First-principles data

Task: estimate the r2SCAN ΔSCF result for an O atom (neighbours Ga at 1.88 Å (which has 4 O), Ga at 1.92 Å (4 O), Ga at 1.98 Å (4 O); 1.92 Å from the defect) at an O vacancy (charge +2; the missing O was bonded to 2 Ga and 2 Zn; nearest metals Ga at 1.8 Å, Ga at 2.4 Å, Zn at 2.5 Å, Zn at 2.8 Å and Zn at 2.8 Å) in amorphous gallium zinc oxide with an atomic Ga:Zn ratio of 1:1 (remark: not checked against measurements; a learned potential made the glass; includes a lasting rearrangement of the glass; without the cell's charged background, about 0.2 eV higher per unit of positive charge).
Answer: core-level O 1s binding-energy shift (relative to its element's mean in the defect-free film) 0.98 eV

Q: What does r2SCAN+rVV10 give for one Sr atom on free-standing monolayer h-BN with a 21.8° tilt boundary of pentagons and heptagons, with B-B bonds (where it lands from above)?
A: The Bader charge of Sr is 0.80 e, the Hirshfeld moment of Sr is 1.07 μB, the net spin moment is 2 μB, the shortest Sr-N distance is 2.75 Å and the shortest Sr-B distance is 2.87 Å.

Task: estimate the RPBE on r2SCAN geometries result for vacancy-mediated Sn diffusion in tetragonal moly disilicide (space group I4/mmm) (on Si's site, paired with a vacancy of Si) (remark: not checked against measurements; activation energies built on it missed their lab check).
Answer: migration barrier (within the (001) plane) 0.79 eV, upper bound on the migration barrier (in all three dimensions) 1.63 eV and top of the highest hop in which the guest moves (above the lowest guest-vacancy pair) 0.45 eV

Q: What does optB88-vdW//rev-vdW-DF2 give for H2O2* → 2 OH* on Rh(111) (remark: the same calculation in rev-vdW-DF2 missed its lab check; the saddle is mainly another motion than the bond's breaking)?
A: The activation barrier from the adsorbed reactant is 0.03 eV and the energy of the transition state relative to the gas-phase reactant is -0.62 eV.